Calculations on C4LaZr (C2/m, no. 12) with DFT-PBEsol yield an avg. NN distance at the La site (10 neighbors) of 2.734 Å.